Calculated properties

a-InGaZnO (In:Ga:Zn = 2:1:1), O atom (bonded to 2 In, 1 Ga and 1 Zn at 1.89 to 2.28 Å), defect-free, melt-quenched sample 2 by r²SCAN with semicore states (remark: such values missed their lab check; a learned potential made the glass) → C_Q (e²qQ/h) of ¹⁷O -2.02 MHz
underdense amorphous InGaZnO₄ of density 5.53 g/cm³, O atom (bonded to 2 In and 2 Zn; 3.93 Å from the defect) at interstitial H (charge +1; as a hydroxyl; nearest metals Zn at 2.5 Å, In at 2.6 Å, In at 2.6 Å, In at 2.7 Å and Ga at 2.9 Å) by HSE06 on r²SCAN geometries (remark: such values missed their lab check; a learned potential made the glass) → C_Q (e²qQ/h) of ¹⁷O -1.87 MHz
amorphous In2O3, O atom (bonded to 4 In; 3.68 Å from the defect) at an O vacancy (charge +2; the missing O was bonded to 4 In; nearest metals In at 2.0 Å, In at 2.4 Å, In at 2.5 Å, In at 2.7 Å and In at 3.2 Å) by DFT-r2SCAN (remark: such values missed their lab check; a learned potential made the glass; includes a lasting rearrangement of the glass) → C_Q (e²qQ/h) of ¹⁷O 2.14 MHz, EFG asymmetry parameter η 0.65
a-InGaZnO (In:Ga:Zn = 4:1:1), O atom (bonded to 4 In; 3.15 Å from the defect) at an O vacancy holding one H (charge -1; as H on metal; the missing O was bonded to 4 In; nearest metals In at 1.8 Å, In at 2.0 Å, In at 2.6 Å, In at 2.8 Å and In at 3.4 Å) by DFT-r2SCAN (remark: such values missed their lab check; a learned potential made the glass; it may ionize in a larger cell; metals trap two of the electrons, and in HSE06 such forms are almost never as stable as charge +1) → C_Q (e²qQ/h) of ¹⁷O 2.40 MHz, EFG asymmetry parameter η 0.30
amorphous Ga-Zn-O with Ga:Zn = 5:1, O atom (bonded to 3 Ga at 1.87 to 1.97 Å), defect-free, melt-quenched sample 2 by DFT-r2SCAN (remark: such values missed their lab check; a learned potential made the glass) → C_Q (e²qQ/h) of ¹⁷O 6.31 MHz, EFG asymmetry parameter η 0.34
amorphous Ga-Zn-O with Ga:Zn = 1:2, O atom (bonded to 3 Zn; to 4 Zn without the defect; 3.41 Å from the defect) at an O vacancy (charge +2; the missing O was bonded to 1 Ga and 3 Zn; nearest metals Ga at 2.1 Å, Zn at 2.2 Å, Zn at 2.4 Å, Zn at 3.1 Å and Zn at 3.1 Å) by DFT-r2SCAN (remark: such values missed their lab check; a learned potential made the glass; the sign means little, as η is near 1) → C_Q (e²qQ/h) of ¹⁷O -3.73 MHz, EFG asymmetry parameter η 0.96
a-InGaZnO (In:Ga:Zn = 5:1:6), O atom (bonded to 1 In and 3 Zn; to 1 In and 2 Zn without the defect; 3.10 Å from the defect) at an O vacancy (charge 0; the missing O was bonded to 2 In and 2 Zn; nearest metals Zn at 1.7 Å, In at 1.8 Å, In at 2.0 Å, Zn at 2.4 Å and Zn at 3.1 Å) by HSE06 on r²SCAN geometries (remark: such values missed their lab check; a learned potential made the glass) → C_Q (e²qQ/h) of ¹⁷O 4.13 MHz
amorphous In-Ga oxide (In:Ga = 1:2), O atom (bonded to 1 In and 2 Ga; to 2 In and 2 Ga without the defect; 2.54 Å from the defect) at an O vacancy (charge +2; the missing O was bonded to 4 Ga; nearest metals Ga at 2.1 Å, Ga at 2.1 Å, Ga at 2.1 Å, Ga at 2.2 Å and Ga at 3.3 Å) by DFT-r2SCAN (remark: such values missed their lab check; a learned potential made the glass; the sign means little, as η is near 1) → C_Q (e²qQ/h) of ¹⁷O -3.93 MHz, EFG asymmetry parameter η 0.94
a-InGaZnO (In:Ga:Zn = 3:2:1), O atom (bonded to 1 In and 2 Ga; 2.60 Å from the defect) at interstitial H (charge -1; as a hydroxyl; nearest metals Zn at 2.3 Å, In at 2.5 Å, Ga at 2.6 Å, In at 2.8 Å and In at 3.4 Å) by LAK on r²SCAN geometries (remark: such values missed their lab check; a learned potential made the glass; it may ionize in a larger cell; metals trap two of the electrons, and in HSE06 such forms are almost never as stable as charge +1) → C_Q (e²qQ/h) of ¹⁷O 2.88 MHz
amorphous In-Ga oxide (In:Ga = 1:1), O atom (bonded to 3 In at 2.04 to 2.08 Å), defect-free, quenched sample 2 by DFT-r2SCAN (remark: such values missed their lab check; a learned potential made the glass) → C_Q (e²qQ/h) of ¹⁷O 5.95 MHz, EFG asymmetry parameter η 0.87
amorphous In-Ga-Zn oxide (In:Ga:Zn = 2:2:1), O atom (bonded to 1 In, 1 Ga and 1 Zn; to 1 In, 1 Ga and 2 Zn without the defect; 3.66 Å from the defect) at interstitial H (charge -1; as a hydroxyl; nearest metals Zn at 2.3 Å, Zn at 2.4 Å, Ga at 2.7 Å, Zn at 2.7 Å and Ga at 2.7 Å) by DFT-r2SCAN (remark: such values missed their lab check; a learned potential made the glass; the structure isn't a minimum in HSE06; metals trap two of the electrons, and in HSE06 such forms are almost never as stable as charge +1) → C_Q (e²qQ/h) of ¹⁷O 5.94 MHz, EFG asymmetry parameter η 0.18
amorphous In-Zn oxide (In:Zn = 1:3), O atom (bonded to 1 In and 3 Zn; 3.98 Å from the defect) at an O vacancy (charge 0; the missing O was bonded to 2 In and 2 Zn; nearest metals In at 1.4 Å, Zn at 2.1 Å, In at 2.7 Å, Zn at 3.2 Å and Zn at 3.3 Å) by LAK on r²SCAN geometries (remark: such values missed their lab check; a learned potential made the glass; includes a lasting rearrangement of the glass; the sign means little, as η is near 1) → C_Q (e²qQ/h) of ¹⁷O -1.44 MHz
a-InGaZnO (In:Ga:Zn = 1:1:4), O atom (bonded to 1 In and 3 Zn; 2.98 Å from the defect) at an O vacancy holding two H (charge +2; as one H on metal and a hydroxyl; the missing O was bonded to 4 Zn; nearest metals Zn at 2.0 Å, Zn at 2.3 Å, Zn at 2.3 Å, Zn at 2.3 Å and Zn at 3.5 Å) by DFT-r2SCAN (remark: such values missed their lab check; a learned potential made the glass) → C_Q (e²qQ/h) of ¹⁷O 2.68 MHz, EFG asymmetry parameter η 0.45
amorphous In-Ga-Zn oxide (In:Ga:Zn = 4:2:3), O atom (bonded to 1 In and 2 Ga; 2.86 Å from the defect) at an O vacancy holding one H (charge +1; as H on metal; the missing O was bonded to 1 In, 1 Ga and 2 Zn; nearest metals Zn at 1.9 Å, Zn at 2.0 Å, Ga at 2.9 Å, Ga at 3.0 Å and In at 3.7 Å) by LAK on r²SCAN geometries (remark: such values missed their lab check; a learned potential made the glass; includes a lasting rearrangement of the glass) → C_Q (e²qQ/h) of ¹⁷O 4.47 MHz
a-Ga₂O₃, O atom (bonded to 3 Ga; 4.00 Å from the defect) at an O vacancy holding one H (charge -1; as H on metal; the missing O was bonded to 3 Ga; nearest metals Ga at 1.6 Å, Ga at 1.9 Å, Ga at 2.4 Å, Ga at 3.2 Å and Ga at 3.5 Å) by DFT-r2SCAN (remark: such values missed their lab check; a learned potential made the glass; metals trap two of the electrons, and in HSE06 such forms are almost never as stable as charge +1) → C_Q (e²qQ/h) of ¹⁷O 4.92 MHz, EFG asymmetry parameter η 0.20
a-InGaZnO (In:Ga:Zn = 3:1:1), O atom (bonded to 3 In at 2.06 to 2.17 Å), defect-free, melt-quenched sample 1 by r²SCAN with semicore states (remark: such values missed their lab check; a learned potential made the glass) → C_Q (e²qQ/h) of ¹⁷O 6.23 MHz
a-InGaZnO (In:Ga:Zn = 2:1:2), O atom (bonded to 2 In and 1 Zn; 2.95 Å from the defect) at an O vacancy (charge 0; the missing O was bonded to 1 In, 1 Ga and 1 Zn; nearest metals Ga at 1.6 Å, Zn at 1.6 Å, In at 2.0 Å, In at 3.5 Å and Ga at 3.6 Å) by HSE06 on r²SCAN geometries (remark: such values missed their lab check; a learned potential made the glass) → C_Q (e²qQ/h) of ¹⁷O 4.96 MHz
amorphous In-Ga-Zn oxide (In:Ga:Zn = 1:1:2), O atom (bonded to 1 Ga and 2 Zn; 3.71 Å from the defect) at interstitial H (charge +1; as a hydroxyl; nearest metals Ga at 2.4 Å, Zn at 2.5 Å, Zn at 2.6 Å, Zn at 2.8 Å and Ga at 2.9 Å) by HSE06 on r²SCAN geometries (remark: such values missed their lab check; a learned potential made the glass) → C_Q (e²qQ/h) of ¹⁷O 4.35 MHz
amorphous Ga-Zn oxide (Ga:Zn = 1:1), O atom (bonded to 1 Ga and 2 Zn; 2.82 Å from the defect) at interstitial H (charge -1; as H on metal; nearest metals Zn at 1.6 Å, Ga at 2.6 Å, Zn at 2.6 Å, Zn at 3.0 Å and Ga at 3.1 Å) by LAK on r²SCAN geometries (remark: such values missed their lab check; a learned potential made the glass; usually not the lowest form at this charge) → C_Q (e²qQ/h) of ¹⁷O 3.95 MHz
a-InGaZnO (In:Ga:Zn = 2:1:3), O atom (bonded to 1 In, 1 Ga and 1 Zn; 3.79 Å from the defect) at interstitial H (charge -1; as H on metal; nearest metals Ga at 1.6 Å, Ga at 2.0 Å, Zn at 2.6 Å, Zn at 3.1 Å and In at 3.3 Å) by HSE06 on r²SCAN geometries (remark: such values missed their lab check; a learned potential made the glass; usually not the lowest form at this charge) → C_Q (e²qQ/h) of ¹⁷O 4.98 MHz
a-InGaZnO (In:Ga:Zn = 10:1:1), O atom (bonded to 3 In; 3.59 Å from the defect) at an O vacancy (charge +2; the missing O was bonded to 3 In and 1 Zn; nearest metals Zn at 2.1 Å, In at 2.2 Å, In at 2.3 Å, In at 2.3 Å and Ga at 3.4 Å) by DFT-r2SCAN (remark: such values missed their lab check; a learned potential made the glass) → C_Q (e²qQ/h) of ¹⁷O 4.78 MHz, EFG asymmetry parameter η 0.48
amorphous In-Zn-O with In:Zn = 1:2, O atom (bonded to 2 In and 1 Zn; 3.07 Å from the defect) at an O vacancy (charge 0; the missing O was bonded to 3 In and 1 Zn; nearest metals In at 1.2 Å, Zn at 2.1 Å, In at 2.3 Å, In at 3.1 Å and In at 3.2 Å) by HSE06 on r²SCAN geometries (remark: such values missed their lab check; a learned potential made the glass; the structure isn't a minimum in HSE06) → C_Q (e²qQ/h) of ¹⁷O -3.66 MHz
amorphous In-Ga-O with In:Ga = 3:1, O atom (bonded to 3 In and 1 Ga; 3.94 Å from the defect) at an O vacancy holding two H (charge +2; as one H on metal and a hydroxyl; the missing O was bonded to 1 In and 2 Ga; nearest metals In at 1.8 Å, Ga at 1.8 Å, Ga at 2.7 Å, Ga at 2.9 Å and Ga at 3.5 Å) by DFT-r2SCAN (remark: such values missed their lab check; a learned potential made the glass) → C_Q (e²qQ/h) of ¹⁷O -2.38 MHz, EFG asymmetry parameter η 0.57
a-InGaZnO (In:Ga:Zn = 1:2:1), O atom (bonded to 1 In, 1 Ga and 2 Zn; 3.76 Å from the defect) at an O vacancy (charge +2; the missing O was bonded to 1 In and 2 Ga; nearest metals In at 1.8 Å, Ga at 2.1 Å, Ga at 2.9 Å, Zn at 3.2 Å and Ga at 3.3 Å) by LAK on r²SCAN geometries (remark: such values missed their lab check; a learned potential made the glass) → C_Q (e²qQ/h) of ¹⁷O -3.26 MHz